According to r2SCAN+rVV10, Se2 Te1 (C2) has a mean atomic volume of 28.8 Å³/atom.
At the DFT-PBEsol level, C2 N1 O3 Y6 (C2/m) (under 4 GPa pressure) shows a mean atomic volume of 14.2 Å³/atom.
According to r2SCAN+SOC, intermetallic LaLuZrGa₂ (I4̄m2) (under 2 GPa pressure) has a mean atomic volume of 24.2 Å³/atom.
According to r2SCAN+D3(BJ), ScY₂Ga₂N₅ (scandium yttrium gallium nitride) (R3m) has a mean atomic volume of 14.5 Å³/atom.
At the DFT-PBEsol level, Cs₂AuPbF₆ (cesium gold lead fluoride) (Fm3̄m) shows a mean atomic volume of 19.8 Å³/atom.
At the DFT-r2SCAN level, ScNi4Au (F-43m) (+3.6% uniaxial strain along [111]) shows a mean atomic volume of 13.1 Å³/atom.
At the AM05 level, K3 Nb1 Se1 Te3 (R3m) shows a mean atomic volume of 37.6 Å³/atom.
At the DFT-HSE06 level, CsKNa2Te2 (P4mm) shows a mean atomic volume of 38.2 Å³/atom.
At the SevenNet-0 (machine-learned potential) level, Ag2 As1 Bi1 O6 (C2) shows a mean atomic volume of 14.6 Å³/atom.
According to mBEEF, GaAl2P3 (I-4m2) has a mean atomic volume of 20.4 Å³/atom.
At the r2SCAN+SOC level, BaSrNb2O6 (Fm-3m) (at 7.5 GPa) shows a mean atomic volume of 13.0 Å³/atom.
At the r2SCAN+rVV10 level, scheelite-type BaWO₄ (I4₁/a) shows a mean atomic volume of 16.5 Å³/atom.